Simulation summary

The (010) surface of NaSrBO3 [P21/c] (ending in Na over O, from the bulk band edges) was studied in r²SCAN, where its valence band maximum below the vacuum level equals 4.3 eV.
Within HSE06, the (010) orthorhombic RbLi₆(BO₃)₂F surface [Pnma] (Li termination above O, from the bulk band edges) is found to have an E_vac − E_CBM of -0.2 eV.